CdZn3S3Se (space group P3m1) by DD-RSH-CAM -> calculated energy band gap 3.08 eV
ScCuNiSn (space group F-43m) by r2SCAN -> DOS within ~0.2 eV of EF 0.385 states/eV per atom, average vF 4.544 10⁵ m/s, orientationally averaged unscreened plasma frequency 3.815 eV, directionally averaged resistivity–mean free path product 16.52 10⁻¹⁶ Ω m²
WRu3Si4 (space group R3), +0.75% shear strain between [11-20] and [1-100] by GAM -> DOS within ~0.2 eV of EF 0.534 states/eV per atom, E(ε) − E(0) 0.356 meV atom⁻¹, σ_shear 1.156 GPa
ordered Ag2CdSiSe3.5S0.5 (space group Pm) by PET-OMat-S (machine-learned potential) -> isotropic aggregate VS 1.686 km/s, Debye temperature (elastic) 190.6 K
Mn2Fe4Al5Sn (space group Imm2) by PBEsol -> magnetic moment 0.82 μ_B/atom
Zn6Se5O (space group P31m) by HSE06 (remark: doubtful: it includes the strain energy of another functional's geometry) -> ΔH_mix relative to ZnO (P63mc) and ZnSe (P63mc) 55.41 meV atom⁻¹
BeGeN2 (space group I-42d) by PBEsol -> V/N 9.2 A^3/atom
GdGa3O6 (space group R3), +2.4% uniaxial strain along [0001] by r2SCAN -> V/N 10.9 A^3/atom
BaSn2Te3 (space group P-3m1) by TM -> V/N 35.0 A^3/atom
ordered Mg0.4Hg0.6Te (space group I-4m2) by HSE06 -> calculated minimum direct band gap 1.046 eV
Sr2MgCd3In2Sn2 (space group C2) by r2SCAN -> formation energy per atom -0.43 eV atom⁻¹
LaYPd2O5 (space group Pm) by r²SCAN+D3(BJ)-ATM -> one-third of the trace of the high-frequency dielectric tensor 6.576, static refractive index n(0) averaged over directions 2.564